film of tetragonal CuBSe2(110) on rhombohedral Cs2O(0001) by r2SCAN+rVV10 -> work of separation 0.34 J/m², shortest distance across 3.48 Å, interface dipole 2.22 eV
crystalline TaW deposited on Al2O3, interfacial oxygen 7 nm⁻² by r2SCAN with HSE06 band edges (remark: a learned potential made the glass; doubtful) -> hole barrier 3.662 eV
tetragonal SrNb4O6(001)/rhombohedral InSe(0001) by r2SCAN+rVV10 with HSE06 band edges (remark: this method failed a lab check: a barrier's change between two metals on one substrate) -> electron barrier -0.25 eV, hole barrier 1.38 eV
Ti-ended Ti2AlC(0001) (211 MAX structure) covered by Sr(111) by r2SCAN+rVV10 -> work of separation 2.03 J/m², work of adhesion (at most twice the metal's surface energy) 0.86 J/m², contact angle 0 degrees, spacing 3.05 Å